Calculated properties

We ran LAK on r2SCAN geometries on a Zn atom (bonded to 4 O at 1.91 to 2.03 Å) (the lower in coupling of 2 such) in a-InGaZnO4 at a low density of 5.53 g/cm³ (undefected host, quenched structure no. 1) (remark: such values missed their lab check; a learned potential made the glass) and found that its C_Q(⁶⁷Zn) is -22.2 MHz.